First-principles data

[harmonic transition-state theory on RPBE//rev-vdW-DF2] CCHCHCHC* dissociation into CHCHC* and CHC* on O-precovered Rh(211) (5.6 O/nm²), surface cell area 1.07 nm² (remark: the layer rearranges into a higher form than its reference, and a lower one may exist; the search may have missed a lower arrangement of the layer): log10 of the forward rate constant in s⁻¹ (200 °C) = -3.6, log10 of the forward rate constant in s⁻¹ (300 °C) = -0.6, log10 of the forward rate constant in s⁻¹ (400 °C) = 1.5, log10 of the backward rate constant in s⁻¹ (300 °C, per site at unit coverages) = 3.7
[harmonic transition-state theory on optB88-vdW//rev-vdW-DF2] the reaction RuCl4* → RuCl3* + Cl* on Ru(0001) precovered with 5.9 CH3 per nm², 1.02 nm² cell (remark: the same calculation in rev-vdW-DF2 missed its lab check on clean surfaces' barriers; the saddle has no imaginary mode on a rigid slab; the layer rearranges into a higher form than its reference, and a lower one may exist; may be too fast, as any rise to the separated fragments isn't counted): log10 of the forward rate constant in s⁻¹ (200 °C) = 10.2, log10 of the forward rate constant in s⁻¹ (300 °C) = 10.7, log10 of the forward rate constant in s⁻¹ (400 °C) = 11.0, log10 of the reaction probability per collision from the gas (300 °C, if the layer doesn't block it) = 0.0
[harmonic transition-state theory on rev-vdW-DF2] elementary step NH3* → NH2* + H* on O-covered Ir(111) with 9.7 preadsorbed O atoms per nm², surface cell area 1.03 nm² (remark: this method missed its lab check on clean surfaces' barriers; the layer rearranges into a higher form than its reference, and a lower one may exist; the barrier may be too high, as the path starts above the reactants' lowest state; the search may have missed a lower arrangement of the layer): log10 of the forward rate constant in s⁻¹ (200 °C) = -5.1, log10 of the forward rate constant in s⁻¹ (300 °C) = -2.0, log10 of the forward rate constant in s⁻¹ (400 °C) = 0.3, log10 of the backward rate constant in s⁻¹ (300 °C, per site at unit coverages) = 10.4
[harmonic transition-state theory on RPBE//rev-vdW-DF2] reaction Mo(CH2CHCH2)Cp(CO)2* → Mo(CH2CHCH2)Cp(CO)* + CO* on Mo(110) precovered with 4.6 NH per nm², surface cell area 1.75 nm² (remark: the barrier may be too high, as the path starts above the reactants' lowest state; may be too fast, as any rise to the separated fragments isn't counted): log10 of the forward rate constant in s⁻¹ (200 °C) = 5.6, log10 of the forward rate constant in s⁻¹ (300 °C) = 6.9, log10 of the forward rate constant in s⁻¹ (400 °C) = 7.8, log10 of the reaction probability per collision from the gas (300 °C, if the layer doesn't block it) = 0.0